DFT results

Formula & Symmetry & Method & Result \\
\hline
Cu1 Mg1 Ni1 Sn1 & F$\bar{4}$3m & rev-vdW-DF2 & electronic DOS in a window of about ±0.2 eV centered on the Fermi energy 0.297 states/eV per atom; average Fermi velocity 9.051 10⁵ m/s \\
Co2 Nb1 Ru4 Ta1 & I4/mmm & PBEsol & K$_{0}$ 288 GPa \\
Ca6 Ga1 In1 O2 & Fm$\bar{3}$m & SOGGA11 & electronic DOS in a window of about ±0.4 eV centered on the Fermi energy 0.562 states/eV per atom; highest Gamma-point phonon wavenumber of the calculated cell 299.0 cm⁻¹ \\
La4AsPI4 & C2/m & HSE06+D3(BJ) & E$_{form}$ -2.00 eV per atom \\